Compound, System, Functional, Remark, "Zr 3d5/2 core ionization energy (relative to the vacuum level of the surface with no adsorbate, calibrated using one experimental peak) [eV]"
bare monoclinic ZrO2(-111), "surface Zr atom (bonded to 6 O, and to C of the adsorbate; 1.3 Å below the adsorbate-free surface's top heavy atom; one of 3 alike) beside intact adsorbed MgCp2, coverage 0.75 per nm²", HSE06 ΔSCF on r2SCAN+rVV10 geometries, "its lab check passed, but had no case like this; partly dissociated, with a bond stretched by over 18%; its calibration, in a metal, may not carry over; less sure for a transition metal in a compound", 186.77